| Formula | Space group | System | Functional | Y Bader charge q (ground state) [e] |
|---|---|---|---|---|
| alpha-quartz germanium(IV) oxide | P3_121 | substitutional Y impurity at the Ge site next to an O vacancy, charge +1, atom: Y with 4 O at 2.05 to 2.94 Å, part of the defect | r²SCAN | 2.23 |